Computed values

- Os4ThAs12 (Im-3, cubic), at 300 K: r2SCAN 50% thermal conductivity accumulation frequency 73 cm-1, 90% thermal conductivity accumulation frequency 166 cm-1
- SrO3 (Aea2), at 300 K: r2SCAN 90% thermal conductivity accumulation frequency 147 cm-1
- C16H6O10Ti2 (I4122), at 300 K: r2SCAN+rVV10 90% thermal conductivity accumulation frequency 333 cm-1
- YScGe2O7 (C2), at 300 K: r2SCAN 90% thermal conductivity accumulation frequency 291 cm-1
- AlAsO4 (I-4, tetragonal), at 600 K: r2SCAN 50% thermal conductivity accumulation frequency 74 cm-1, 90% thermal conductivity accumulation frequency 173 cm-1
- W4Gd2O15 (P21/c, monoclinic), at 300 K: r2SCAN 90% thermal conductivity accumulation frequency 122 cm-1
- NbP4O12 (C2/c, monoclinic), at 300 K: r2SCAN 90% thermal conductivity accumulation frequency 254 cm-1
- Zn4P6N12Se (I-43m), at 300 K: r2SCAN 50% thermal conductivity accumulation frequency 59 cm-1, 90% thermal conductivity accumulation frequency 158 cm-1
- MoO5S (P-1, triclinic), at 300 K: r2SCAN+U 90% thermal conductivity accumulation frequency 155 cm-1
- AlKP4O12 (C2/m, monoclinic), at 300 K: r2SCAN 50% thermal conductivity accumulation frequency 80 cm-1
- Mn2S3O12 (R-3, rhombohedral), at 300 K: r2SCAN+U 90% thermal conductivity accumulation frequency 156 cm-1
- Be3ZnRbF9 (P-6c2, hexagonal), at 300 K: r2SCAN 50% thermal conductivity accumulation frequency 49 cm-1
- PdK2C2 (P-3m1, trigonal), at 300 K: r2SCAN 90% thermal conductivity accumulation frequency 403 cm-1
- CoSeO4·H2O (C2/c, monoclinic), at 300 K: r2SCAN+U 90% thermal conductivity accumulation frequency 150 cm-1
- GeSi2O6 (C2/c), at 300 K: r2SCAN 50% thermal conductivity accumulation frequency 85 cm-1, 90% thermal conductivity accumulation frequency 279 cm-1
- CeH2CP2O6 (C2/m, monoclinic), at 600 K: r2SCAN+U 90% thermal conductivity accumulation frequency 480 cm-1